According to PET-OMat-S+D3(BJ) (machine-learned potential), In3GaSe4 in P3m1 has a single-crystal elastic constant C44 of 9.82 GPa and an isotropic Poisson ratio (VRH) of 0.267.